rev-vdW-DF2//r2SCAN+rVV10 gives the reaction Zn* + F* + CH3COOH(g) → Zn(CH3COO)* + HF(g) at a top Zn atom (originally bonded to 5 F) on (110) facet of ZnF2 (simulation cell with a 1.65 nm² cross-section parallel to the surface) (remark: not checked against measurements) a reaction energy of ligand uptake of -0.60 eV.
ωB97M-V//r2SCAN+rVV10 gives the reaction Hf(C2H5)3* + F* + C2H6(g) → Hf(C2H5)4* + HF(g) at the added Hf atom (originally bonded to 6 F) on HfF4(100) with one added HfF4 unit (1.52 nm² cell) (remark: not checked against measurements) a reaction energy of ligand uptake of 3.07 eV.
rev-vdW-DF2//r2SCAN+rVV10 gives the reaction Hf(C2H5)3* + F* + Zn(C2H5)2(g) → Hf(C2H5)4* + ZnF(C2H5)(g) at a top Hf atom (originally bonded to 6 F) on a-HfOF2 (simulation cell with a 1.39 nm² cross-section parallel to the surface) (remark: not checked against measurements; one site of one small amorphous model) a reaction energy of ligand uptake of 1.79 eV.
rev-vdW-DF2//r2SCAN+rVV10 predicts that the reaction SnI3* + F* + SiI4(g) → SnI4* + SiFI3(g) at a top Sn atom (originally bonded to 6 F) on (001) facet of SnF4 (simulation cell with a 1.65 nm² cross-section parallel to the surface) (remark: not checked against measurements; a state may be metastable) has a reaction energy of ligand uptake of -0.79 eV.